Within PET-OMAD-S (machine-learned potential), tetragonal Zr2GeSiO8 (space group I-4, No. 82) (-3% axial strain in the [100] direction) is found to have a strain energy Es of 7.965 meV/atom and a tension-positive uniaxial stress of -8.445 GPa.
Within SevenNet-0 (machine-learned potential), tetragonal Cu2NF (space group P-4m2, No. 115) (+3.6% strain along the [110] axis, no transverse cell relaxation) is found to have a strain energy Es of 3.418 meV/atom and a tension-positive uniaxial stress of 2.576 GPa.
Within PET-OMat-S (machine-learned potential), orthorhombic NiSi (space group Pmmn, No. 59) (+2.4% strain along the [010] axis, no transverse cell relaxation) is found to have a strain energy Es of 4.134 meV/atom and a tension-positive uniaxial stress of 4.624 GPa.
monoclinic Mo2W2SSe7 (space group Pm, No. 6) ((001) plane strained biaxially by +4.5%, remaining dimensions unchanged) was studied in PET-OMat-S+D3(BJ) (machine-learned potential), where its strain energy Es equals 52.73 meV/atom and its mean in-plane stress σ∥ (positive = tensile) equals 8.828 GPa.
trigonal Al2GaAs3 (space group P3m1, No. 156) (under biaxial strain of +1% in the (0001) plane) was studied in PBEsol, where its strain energy Es equals 2.217 meV/atom and its mean in-plane stress σ∥ (positive = tensile) equals 1.539 GPa.
rhombohedral HgCd4Te5 (space group R3m, No. 160) ((0001) plane strained biaxially by +1.6%, remaining dimensions unchanged) was studied in PET-OMat-S (machine-learned potential), where its strain energy Es equals 4.607 meV/atom and its mean in-plane stress σ∥ (positive = tensile) equals 1.224 GPa.
rhombohedral AsMn2SbO6 (space group R3m, No. 160) (under biaxial strain of +3% in the (0001) plane) was studied in PBE (remark: doubtful), where its strain energy Es equals 15.71 meV/atom.
α-cristobalite GeO2 (space group P4_12_12, No. 92) (under biaxial strain of +1% in the (001) plane) was studied in MACE-MPA-0 (machine-learned potential), where its strain energy Es equals 0.480 meV/atom and its mean in-plane stress σ∥ (positive = tensile) equals 0.478 GPa.